First-principles data

bare InAs(110), Al atom (in C2H6Al; bonded to 2 C, and to 2 As of the surface) of the adsorbed product of the step AlMe3 → AlMe2* + Me*, coverage 0.64 per nm² | r²SCAN+rVV10 (remark: the product may have lower forms) | shortest bond length Al-C 1.95 Å | longest bond length Al-C 1.98 Å | shortest bond length Al-As (to the surface) 2.57 Å | longest bond length Al-As (to the surface) 2.70 Å | height above the adsorbate-free surface's top heavy atom 1.3 Å